Computed values

Au (Fm-3m, cubic), Ca impurity by optB86b-vdW on r2SCAN geometries (remark: the same calculation in r2SCAN missed its lab check on differences between solutes) -> equilibrium activation energy of diffusion by vacancies, from its most stable site 1.02 eV
Zr (P6_3/mmc, hexagonal), K impurity by r2SCAN meta-GGA (remark: this method missed its lab check on differences between solutes) -> equilibrium activation energy of diffusion by vacancies, from its most stable site 2.67 eV
W (Im-3m, cubic), Hf impurity by optB86b-vdW on r2SCAN geometries (remark: the same calculation in r2SCAN missed its lab check on differences between solutes) -> equilibrium activation energy of diffusion by vacancies, from its most stable site 4.97 eV
Hf (P6_3/mmc, hexagonal), Nb impurity by PBEsol on r2SCAN geometries (remark: the same calculation in r2SCAN missed its lab check on differences between solutes) -> equilibrium activation energy of diffusion by vacancies, from its most stable site 3.01 eV
Mo (Im-3m), dissolved Sb by optB86b-vdW on r2SCAN geometries (remark: the same calculation in r2SCAN missed its lab check on differences between solutes) -> equilibrium activation energy of diffusion by vacancies, from its most stable site 3.95 eV
Nb (Im-3m, cubic), Hf impurity by optB86b-vdW on r2SCAN geometries (remark: the same calculation in r2SCAN missed its lab check on differences between solutes) -> equilibrium activation energy of diffusion by vacancies, from its most stable site 3.09 eV
Re (P63/mmc), dissolved Y by PBEsol on r2SCAN geometries (remark: the same calculation in r2SCAN missed its lab check on differences between solutes; may not be converged with the cell's size; this route is in doubt) -> equilibrium activation energy of diffusion by vacancies, from its most stable site 4.32 eV